DFT results

NiCu$_{3}$ (C2/m), +2.25% biaxial strain in the (001) plane; MACE-MPA-0 (machine-learned potential); average volume per atom 11.9 Å³/atom